Simulation summary

Calculations on rhombohedral Ru3IrZr2 in R-3m (+0.75% biaxial strain in the (0001) plane) with r²SCAN yield an elastic strain energy of 2.184 meV/atom and a mean in-plane stress σ∥ (positive = tensile) of 2.917 GPa.
With PBEsol, we obtain for monoclinic ordered In0.6Al0.4P0.6As0.4 in Cm an atomic volume of 24.3 Å³/atom.
With rVV10, we obtain for triclinic C10H10Cl2HgN6O2 in P-1 (at 6 GPa) a lowest ω_opt(Γ) (< 0 if imaginary) of 24.41 cm-1.
Calculations on tetragonal NiCo3 in P4/mmm with PBEsol yield a magnetic moment of 1.38 Bohr magnetons per atom.
Calculations on RuAg2Cu3 in P3m1 (-1.2% biaxial strain in the (0001) plane) with r2SCAN-L (remark: doubtful) yield a magnetic moment of 0.12 Bohr magnetons per atom.
Calculations on orthorhombic Sn6CuLa2 in Amm2 (+2% biaxial strain in the (001) plane) with r²SCAN yield a longest Cu–X distance (X = first-shell neighbor) of 2.648 angstrom and a lattice strain Δd/d0 of the (001) planes of -1.051 %.
With rev-vdW-DF2, we obtain for rhombohedral ordered Hg0.6Cd0.4S in R3m a density of states within about 0.2 eV of the Fermi energy of 0.050 states/eV per atom.
With BEEF-vdW, we obtain for tetragonal ZnAu3Sc4 in P4/mmm a lowest ω_opt(Γ) (< 0 if imaginary) of 45.62 cm-1.